Calculated properties

r²SCAN+rVV10 run on a free-standing (001) film of 6 cation layers cut from polar orthorhombic (Pca21) ZrO2, polar axis c, 1×2 cell, with 2 × (OH⁻ added on the positive face and H⁺ added on the negative face), doped with 2 In for Zr and 1 O vacancy per 53 Å² cell, dopants in the outermost cation layer at the polarization's negative face (remark: this method missed its lab check; includes a rearrangement of a face with the dopants in the middle) finished: segregation energy of In from the film's middle, negative if favorable = -0.394 eV per In